Q: What does HSE06+SOC give for the GaN/InxAl1−xN (x = 0.1875) interface on GaN(0001)?
A: The electron barrier from the first layer into the second is 0.309 eV, the computed first layer's gap is 3.22 eV and the computed second layer's gap is 3.67 eV.